Simulation summary

Calculations on Rb2CaSn2Se4 [C2/m] with HSE06 yield a min. internuclear distance of 2.619 Å.